compound; symmetry; system; method; remark; result
Zr2Nb2B3; C2/m, No. 12; -; WC; -; density of states within about 0.2 eV of the Fermi energy 0.548 states/eV per atom
MnMoFe2As4; Pm; -; DFT-PBEsol; -; "density of states within about 0.2 eV of the Fermi energy 0.762 states/eV per atom; spin polarization near the Fermi level -52.39 %; largest on-site spin moment 1.618 μ_B"
MnFe2Pt2Pd5; P4mm, No. 99; lattice parameters set to MnFe2Pt2Ni5 values; optB88-vdW; -; "density of states within about 0.2 eV of the Fermi energy 0.982 states/eV per atom; spin polarization near the Fermi level 5.38 %; largest on-site spin moment 2.595 μ_B"
Sb2InSn; P4/mmm; -2% biaxial strain in the (001) plane; PBEsol+D3(BJ)-ATM+SOC; doubtful: the k-mesh, or the interpolation on it, may be too coarse; "density of states within about 0.2 eV of the Fermi energy 0.459 states/eV per atom; avg. Fermi velocity vF 9.193 10⁵ m/s"
Al2Y3; P4/mmm; at 6 GPa; OFR2; -; density of states within about 0.2 eV of the Fermi energy 0.630 states/eV per atom
W2B3; Imm2, No. 44; (100) in-plane biaxial strain of +1%, no out-of-plane cell relaxation; LAK; -; density of states within about 0.2 eV of the Fermi energy 0.256 states/eV per atom
Co3Ni2; P4/mmm, No. 123; (110) in-plane biaxial strain of +2.25%, no out-of-plane cell relaxation; DFT-r2SCAN; -; "density of states within about 0.2 eV of the Fermi energy 0.770 states/eV per atom; spin polarization near the Fermi level -63.15 %; largest on-site spin moment 1.977 μ_B"
V8Cr; I4/mmm, No. 139; lattice parameters set to Ti8Cr values; BEEF-vdW; -; density of states within about 0.2 eV of the Fermi energy 2.168 states/eV per atom
ordered BiSbSe1.5Te1.5; Imm2, No. 44; -; AM05; -; density of states within about 0.2 eV of the Fermi energy 0.595 states/eV per atom
TaV2; Cmmm, No. 65; ε_[100] = -0.8%, uniaxial; DFT-r2SCAN; -; "density of states within about 0.2 eV of the Fermi energy 1.493 states/eV per atom; strain energy 0.297 meV per atom; longitudinal stress in uniaxial tension (+) or compression (−) -1.063 GPa"
Mg2RuCu; P4/mmm, No. 123; -; HISS; -; "density of states within about 0.2 eV of the Fermi energy 0.299 states/eV per atom; avg. Fermi velocity vF 6.216 10⁵ m/s"
Pd5Co2Sn; I4/mmm, No. 139; -; DFT-r2SCAN; -; "density of states within about 0.2 eV of the Fermi energy 0.576 states/eV per atom; spin polarization near the Fermi level -47.54 %; Hill shear modulus 55.63 GPa; modulus of elasticity (Hill average) 150.3 GPa; elastic stiffness c11 219.8 GPa; elastic stiffness c12 152.2 GPa"
MnFeSi2; P4/mmm, No. 123; -; OFR2; -; "density of states within about 0.2 eV of the Fermi energy 0.777 states/eV per atom; avg. Fermi velocity vF 3.270 10⁵ m/s"
MoPt2; Immm; at 12 GPa; DFT-PBEsol; -; "density of states within about 0.2 eV of the Fermi energy 0.571 states/eV per atom; avg. Fermi velocity vF 5.668 10⁵ m/s"
Sc4PtAg2Ga; R-3m, No. 166; -; HSE12s; -; density of states within about 0.2 eV of the Fermi energy 0.535 states/eV per atom
CsCl-type RuSi; Pm-3m, No. 221; -; rSCAN; -; density of states within about 0.2 eV of the Fermi energy 0.120 states/eV per atom
HfTi2N2; Immm, No. 71; -; vdW-DF3-opt1; -; density of states within about 0.2 eV of the Fermi energy 0.398 states/eV per atom
Ti5Cu3Pt2; P3m1; -; DFT-PBEsol; -; density of states within about 0.2 eV of the Fermi energy 0.912 states/eV per atom
Y3PdZn2; P4/mmm; -; r²SCAN+rVV10; -; density of states within about 0.2 eV of the Fermi energy 0.627 states/eV per atom
Zr4PbCdC2; P-6m2; on the lattice of Zr4GeCdC2; DFT (LDA); -; density of states within about 0.2 eV of the Fermi energy 0.535 states/eV per atom
Ni3Mg; I4/mmm; -; DFT-r2SCAN; -; "density of states within about 0.2 eV of the Fermi energy 0.874 states/eV per atom; avg. Fermi velocity vF 2.495 10⁵ m/s; spin polarization near the Fermi level -66.76 %; largest on-site spin moment 0.692 μ_B"
Ba2IrAl; R3m, No. 160; -; r²SCAN+rVV10; -; "density of states within about 0.2 eV of the Fermi energy 0.989 states/eV per atom; avg. Fermi velocity vF 2.453 10⁵ m/s"
Ta2Nb5; C2/m, No. 12; -; DFT-r2SCAN; -; density of states within about 0.2 eV of the Fermi energy 1.350 states/eV per atom
TaW3Cu2; Cmmm; -; HISS; -; density of states within about 0.2 eV of the Fermi energy 0.533 states/eV per atom